Computed values

[PBEsol] BaAlGaSn2 (I-4m2): isotropically averaged Drude plasma energy = 4.734 eV, Drude plasma frequency for light polarized in the basal plane = 4.928 eV, Drude plasma energy ħω_p along the c axis = 4.322 eV, ⟨ρλ⟩ (orientational average) = 17.07 10⁻¹⁶ Ω m², in-plane ρλ product = 16.15 10⁻¹⁶ Ω m², out-of-plane (c-axis) ρλ product = 19.26 10⁻¹⁶ Ω m²
[r²SCAN] Cs₂BaMnBr₆ (P-3m1): largest single-site spin moment (m_max) = 4.626 Bohr magnetons
[PET-OMat-S (machine-learned potential)] La₂ScAg₃ (P4/mmm): Hill-averaged shear modulus G_H = 14.56 GPa, aggregate Young's modulus Y (VRH) = 40.16 GPa, C11 = 59.99 GPa, C12 = 49.99 GPa, C13 = 50.78 GPa, C33 = 80.57 GPa
[PBEsol] LiGa2Ge (P4/mmm): lowest ω_opt(Γ) (< 0 if imaginary) = 78.88 cm-1
[DD-r²SCANH] strontium disulfide (SrS₂) (I4/mcm): calculated E_g (direct) = 3.667 eV
[optB86b-vdW] Rb2Au6Se3S (Cm): calculated energy gap = 1.2 eV
[r²SCAN] zinc-blende AlP (F-43m), +1.2% uniaxial strain along [111]: static dielectric constant ε_0 = 10 [observed: unstrained AlP (zincblende, F-43m): static permittivity 9.8 (298 K)]
[HSE06] Hf₄AuC₂S (P-6m2): calculated energy gap = 0.0 eV
[MGGAC] YAgSSe (Cmm2), +1.5% strain applied along the [010] axis: calculated E_g (direct) = 1.611 eV
[PET-OMAD-S (machine-learned potential)] TiAu₄Zn₃ (P4/mmm): Hill-averaged shear modulus G_H = 27.85 GPa, aggregate Young's modulus Y (VRH) = 78.13 GPa, C11 = 204.8 GPa, C12 = 71.85 GPa, C13 = 126.5 GPa, C33 = 146.3 GPa
[TPSSh] KHBr₂ (R-3m), [1-100] axis strained by -3.6%, remaining dimensions unchanged: calculated E_g (direct) = 5.658 eV
[SevenNet-0+D3(BJ) (machine-learned potential)] ThSeF₂ (Pmmn) (remark: without LO-TO splitting): maximum zone-center phonon frequency (no LO-TO splitting) = 375 cm-1
[r²SCAN] Ba₆SeTe₃S₂ (C2): calculated energy gap = 1.9 eV
[r²SCAN] RbLiGeF₆ (P312): cell volume per atom = 15 Å^3/atom
[r²SCAN+D3(BJ)] orthorhombic copper germanium selenide (Imm2), (001) biaxial strain, ε = -0.5%: mean density of states in a window of roughly ±0.2 eV centred on E_F = 0.122 states/eV per atom
[HSE06] W₂TaVC₂ (Cm): calculated energy gap = 0.0 eV
[PBEsol] K₃In₂I₅ (C2/m): static dielectric constant ε_0 = 11
[optB86b-vdW] W₂PtNi (Pmm2): calculated energy gap = 0.0 eV
[r²SCAN] BaZrN₂O₈ (P-3m1): formation energy from the elements = -1.4 eV per atom
[HSE06] TlMgGaCl6 (P312): bulk modulus B_0 = 20 GPa
[PET-OMat-S (machine-learned potential)] AISe (AgInSe₂) (R3m): formation energy from the elements = -0.4 eV per atom [observed: AgInSe2 (I-42d): formation enthalpy -241.8 kJ/mol]
[r²SCAN] Cu₄SiGeSe₆ (Cm): lowest ω_opt(Γ) (< 0 if imaginary) = 51.92 cm-1
[PBEsol] Ra₂SrS₃ (Immm): average electronic part of the relative permittivity = 4.890, mean long-wavelength refractive index = 2.211
[MACE-MPA-0 (machine-learned potential)] Na₂YAgI₂Br₄ (P1): Debye temperature from elastic wave velocities = 112.5 K
[HISS] In₃GaAsBi₃ (R3m), using the In₃GaAsSb₃ cell parameters: calculated energy gap = 0.0 eV
[r²SCAN+D3(BJ)+SOC] Hf₂RuCu (Fm-3m): formation energy from the elements = -0.4 eV per atom
[PBEsol] Pt₃Ag₂Cu (P-3m1), +1% strain applied along the [11-20] axis (remark: without LO-TO splitting): maximum zone-center phonon frequency (no LO-TO splitting) = 242 cm-1
[r²SCAN] Cr₂CSn (P6₃/mmc) (remark: doubtful: the run may have ended in a false, metastable or unconverged electronic or spin state): formation energy from the elements = 0.1 eV per atom
[PBEsol] HgSb₂Se₂Cl₂ (C2/m), (001) biaxial strain, ε = +2.4%: calculated energy gap = 0.7 eV
[PET-MAD-S 1.6 (machine-learned potential)] BaCu₂Sn₂ (C2/m): formation energy from the elements = -0.4 eV per atom
[vdW-DF3-opt2] ZnCdGeSiAs₄ (I-4): cell volume per atom = 24 Å^3/atom
[PBEsol] Zn₂Si₂PSb₃ (C2): cell volume per atom = 25 Å^3/atom